Calculated properties

HSE06 gives ordered Ta0.5Nb0.5N in Pmma, no. 51 (3 + 3 superlattice) a calculated electronic band gap of 0.0 eV.